| Compound | Symmetry | System | Theory | Remark | Result | experiment |
|---|---|---|---|---|---|---|
| trigonal VMoS3Se | P3m1 | - | rVV10 | - | ρ_calc 4.723 g/cc; mean NN distance 2.433 angstrom; a-axis length 3.252 angstrom; unit-cell edge length c 24.72 angstrom; mean bond length between the Mo site and its 6 nearest neighbours 2.495 angstrom | - |
| tetragonal SrLiSeF | P4/nmm | - | PBEsol | - | ρ_calc 4.295 g/cc; mean NN distance 2.507 angstrom; a-axis length 4.071 angstrom; unit-cell edge length c 8.982 angstrom; mean bond length between the Li site and its 4 nearest neighbours 2.549 angstrom | - |
| Hf4PtSe5Te5 | P3m1 | - | r²SCAN+rVV10 | - | ρ_calc 7.866 g/cc; mean NN distance 2.724 angstrom; a-axis length 3.856 angstrom; unit-cell edge length c 31.84 angstrom; mean bond length between the Pt site and its 6 nearest neighbours 2.604 angstrom | - |
| trigonal Ca3TiAl2O9 | P-3m1 | - | r2SCAN | - | ρ_calc 3.804 g/cc; mean NN distance 2.021 angstrom; a-axis length 5.317 angstrom; unit-cell edge length c 6.526 angstrom; mean bond length between the Ca site and its 12 nearest neighbours 2.661 angstrom | - |
| monoclinic In5Sb3As2 | C2 | - | r2SCAN | - | ρ_calc 5.583 g/cc; mean NN distance 2.709 angstrom; a-axis length 14.23 angstrom; b-axis length 6.381 angstrom; unit-cell edge length c 10.07 angstrom; conventional unit cell angle β 134.9 deg | - |
| TiWS2Se2 | P-3m1 | - | r²SCAN+rVV10 | - | ρ_calc 6.375 g/cc; mean NN distance 2.481 angstrom; a-axis length 3.370 angstrom; unit-cell edge length c 12.02 angstrom; mean bond length between the W site and its 6 nearest neighbours 2.547 angstrom | - |
| monoclinic strontium superoxide (SrO4) | P2/m | - | r²SCAN+D3(BJ) | - | ρ_calc 3.445 g/cc; mean NN distance 1.605 angstrom; a-axis length 3.448 angstrom; b-axis length 3.493 angstrom; conventional unit cell angle β 94.95 deg; mean bond length between the Sr site and its 10 nearest neighbours 2.582 angstrom | - |
| HfCo2Sn | Pm-3m | - | PBEsol | - | ρ_calc 11.60 g/cc; a-axis length 6.194 angstrom | HfCo2Sn (AlCu2Mn type, Fm-3m): density = 11.56 g/cm³ (X-ray density) |
| cubic TaCoAgAl | F-43m | - | r2SCAN | - | ρ_calc 10.53 g/cc; mean NN distance 2.678 angstrom; a-axis length 6.184 angstrom; mean bond length between the Co site and its 8 nearest neighbours 2.678 angstrom | - |
| cubic MgZrIrCo | P-43m | - | r2SCAN | - | ρ_calc 9.520 g/cc; mean NN distance 2.719 angstrom; a-axis length 6.348 angstrom | - |
| orthorhombic BaSr4Mg | Amm2 | - | r2SCAN | - | ρ_calc 2.781 g/cc; mean NN distance 4.018 angstrom; a-axis length 6.720 angstrom; b-axis length 12.52 angstrom; unit-cell edge length c 7.267 angstrom; mean bond length between the Mg site and its 12 nearest neighbours 4.126 angstrom | - |
| cubic Hf3Al | Pm-3n | - | r2SCAN | - | ρ_calc 11.40 g/cc; mean NN distance 2.817 angstrom; a-axis length 5.472 angstrom; mean bond length between the Hf site and its 14 nearest neighbours 3.180 angstrom | - |
| trigonal Li3GdSb2 | P-3m1 | - | PBEsol | - | ρ_calc 5.589 g/cc; mean NN distance 2.796 angstrom; a-axis length 4.514 angstrom; unit-cell edge length c 7.098 angstrom; mean bond length between the Gd site and its 14 nearest neighbours 3.399 angstrom | - |
| trigonal SnW2S8 | P-3m1 | - | r²SCAN+D3(BJ) | - | ρ_calc 4.314 g/cc; mean NN distance 2.215 angstrom; a-axis length 7.107 angstrom; unit-cell edge length c 6.538 angstrom; mean bond length between the Sn site and its 6 nearest neighbours 2.580 angstrom | - |
| tetragonal TiCo4Pt3 | I4/mmm | at p = 9 GPa | r2SCAN | doubtful | ρ_calc 14.13 g/cc; mean NN distance 2.611 angstrom; mean bond length between the Pt site and its 8 nearest neighbours 2.616 angstrom | - |
| Nb2Ru3Co | R-3m | - | r2SCAN | - | ρ_calc 10.33 g/cc; mean NN distance 2.605 angstrom; a-axis length 5.049 angstrom; unit-cell edge length c 11.97 angstrom; mean bond length between the Ru site and its 6 nearest neighbours 2.507 angstrom | - |